First-principles data

orthorhombic Ca2MoO4 (Pbam, orthorhombic)
functional: HSE06, of the electrons alone, at long wavelengths
refractive index: 2.041
birefringence Δn: 0.244

orthorhombic FeB2 (Pnma, orthorhombic)
functional: r²SCAN, of the electrons alone, at long wavelengths
refractive index: 5.511
birefringence Δn: 0.652

trigonal BiGaTeO6 (P312, trigonal)
functional: PBEsol, of the electrons alone, at long wavelengths
refractive index: 2.284
birefringence Δn: 0.012

rhombohedral CdAl2O4 (R-3, rhombohedral)
functional: r²SCAN0, of the electrons alone, at long wavelengths
refractive index: 1.647
birefringence Δn: 0.024

orthorhombic In2TiO5 (Pnma, orthorhombic)
functional: HSE06, of the electrons alone, at long wavelengths
refractive index: 2.138
birefringence Δn: 0.118

orthorhombic Sr2Ga6O11 (Pnnm, orthorhombic)
functional: r²SCAN, of the electrons alone, at long wavelengths
refractive index: 1.841
birefringence Δn: 0.029

inverse spinel NiFe2O4 (Imma, orthorhombic)
functional: HSE06, on the structure from r²SCAN+U, of the electrons alone, at long wavelengths
refractive index: 2.311
birefringence Δn: 0.064
experiment: NiFe2O4 (trevorite, Fd-3m): refractive index = 2.3 (at 589 nm)

triclinic TaWO5 (P-1, triclinic)
functional: HSE06, on the structure from r²SCAN+U, of the electrons alone, at long wavelengths
refractive index: 2.598
birefringence Δn: 0.348

Al3VO6 (R3)
functional: HSE06, on the structure from r²SCAN+U, of the electrons alone, at long wavelengths
refractive index: 1.882
birefringence Δn: 0.033

YVO4 (I41/amd)
functional: r²SCAN, of the electrons alone, at long wavelengths
refractive index: 1.991
birefringence Δn: 0.189
experiment: refractive index = 1.97 (at 800 nm), size of the birefringence = 0.2225 (single crystal, at 633 nm, 298 K)

monoclinic TiV3O9 (C2/m, monoclinic)
functional: HSE06, on the structure from r²SCAN+U, of the electrons alone, at long wavelengths
refractive index: 2.429
birefringence Δn: 0.506

RbCO2N5 (Cc)
functional: r²SCAN, of the electrons alone, at long wavelengths
refractive index: 1.584
birefringence Δn: 0.107

Ba6ThO8 (Fm-3m)
functional: r²SCAN, of the electrons alone, at long wavelengths
refractive index: 1.890
birefringence Δn: 0.000

triclinic LiNb2O5 (P1, triclinic)
functional: r²SCANh, of the electrons alone, at long wavelengths
refractive index: 2.491
birefringence Δn: 0.636

orthorhombic Cs2Th2S5 (Cmce, orthorhombic)
functional: r²SCAN, of the electrons alone, at long wavelengths
refractive index: 2.321
birefringence Δn: 0.398

double perovskite Lu2NiMnO6
functional: HSE06, on the structure from r²SCAN+U, of the electrons alone, at long wavelengths
refractive index: 2.302
birefringence Δn: 0.060

rhombohedral Li5NCl2 (R-3m, rhombohedral)
functional: r²SCAN, of the electrons alone, at long wavelengths
refractive index: 1.840
birefringence Δn: 0.021

tetragonal CdSiN2 (I-42d, tetragonal)
functional: r²SCAN, of the electrons alone, at long wavelengths
refractive index: 2.313
birefringence Δn: 0.063

monoclinic AlTaO4 (C2/m, monoclinic)
functional: r²SCAN, of the electrons alone, at long wavelengths
refractive index: 1.910
birefringence Δn: 0.087

monoclinic Cu2CoSiO5 (C2/m, monoclinic)
functional: HSE06, on the structure from r²SCAN+U, of the electrons alone, at long wavelengths
refractive index: 1.884
birefringence Δn: 0.130

orthorhombic Dy2VO5 (Pnma, orthorhombic)
functional: PBEsol+U, on the structure from r²SCAN+U, of the electrons alone, at long wavelengths
refractive index: 2.151
birefringence Δn: 0.024

orthorhombic ordered ZnSe0.25S0.75 (Pmn21, orthorhombic)
functional: r²SCAN, of the electrons alone, at long wavelengths
refractive index: 2.369
birefringence Δn: 0.028

tetragonal GeV3O9 (P4/ncc, tetragonal)
functional: HSE06, on the structure from r²SCAN+U, of the electrons alone, at long wavelengths
refractive index: 1.896
birefringence Δn: 0.078

orthorhombic ordered Sc0.5Al0.5N (Pmc21, orthorhombic)
functional: r²SCAN, of the electrons alone, at long wavelengths
refractive index: 2.318
birefringence Δn: 0.081

orthorhombic LaOSe (Cmce, orthorhombic)
functional: HSE06+D3, of the electrons alone, at long wavelengths
refractive index: 2.517
birefringence Δn: 0.488

orthorhombic BaTiNb4O13 (Cmcm, orthorhombic)
functional: r²SCANh, of the electrons alone, at long wavelengths
refractive index: 2.243
birefringence Δn: 0.087

Na4Cu3FeO8 (R-3m)
functional: HSE06, on the structure from r²SCAN+U, of the electrons alone, at long wavelengths
refractive index: 2.550
birefringence Δn: 0.965

monoclinic Li4Co3Sn3Nb2O16 (Cm, monoclinic)
functional: HSE06, on the structure from r²SCAN+U, of the electrons alone, at long wavelengths
refractive index: 1.981
birefringence Δn: 0.059

monoclinic LiFeGe2O6 (C2/c, monoclinic)
functional: HSE06, on the structure from r²SCAN+U, of the electrons alone, at long wavelengths
refractive index: 1.907
birefringence Δn: 0.044

monoclinic Gd2ZrO5 (P21/c, monoclinic)
functional: HSE06, on the structure from r²SCAN, of the electrons alone, at long wavelengths
refractive index: 2.026
birefringence Δn: 0.074

rhombohedral ZnMnTi2O6 (R3, rhombohedral)
functional: HSE06, on the structure from r²SCAN+U, of the electrons alone, at long wavelengths
refractive index: 2.268
birefringence Δn: 0.140

tetragonal Cu2MgSiTe4 (I-42m, tetragonal)
functional: HSEsol, of the electrons alone, at long wavelengths
refractive index: 2.851
birefringence Δn: 0.120